crystal	symmetry	functional	remark	formation energy [eV per atom]
hexagonal LaPt<sub>2</sub>Zn<sub>3</sub>	P6/mmm	PET-MAD-S 1.6 (machine-learned potential)	-	-0.79
RuCuTi2	Fm-3m	optB88-vdW	-	-0.40
tetragonal YScCu	P4/nmm	r2SCAN+D3(BJ)	-	-0.16
cubic MgZrPdGa	F-43m	r2SCAN	-	-0.60
orthorhombic V<sub>2</sub>Ag<sub>3</sub>Au<sub>5</sub>	Amm2	r2SCAN	-	0.01
Hf3S4Se2	Cm	PET-OMAD-S+D3(BJ) (machine-learned potential)	-	-1.58
rhombohedral ordered Mg<sub>0.6</sub>Zn<sub>0.4</sub>Se	R-3m	HSE06	-	-1.05
rhombohedral FrOsF<sub>6</sub>	R-3m	r2SCAN+rVV10	-	-2.42
tetragonal YNiGa<sub>2</sub>Al<sub>4</sub>	P4/mmm	MACE-MPA-0 (machine-learned potential)	-	-0.47
BaPtO3 (barium platinate)	Cmcm, #63	LDA	-	-1.84
K2TiH5	P4/mmm	HSE06	doubtful: it includes the strain energy of another functional's geometry	-0.16
rhombohedral FeCo<sub>4</sub>	R-3m	r2SCAN	-	-0.02
tetragonal ordered Hf<sub>0.5</sub>Zr<sub>0.5</sub>Rh<sub>3</sub>	P4/mmm	PBEsol	-	-0.72
monoclinic NbZn	P2<sub>1</sub>/m	AM05	-	-0.04
MgZrF6	Fm-3m	TM	-	-3.73
monoclinic Cd<sub>2</sub>BN<sub>2</sub>Cl	C2/c	PBEsol	-	-0.41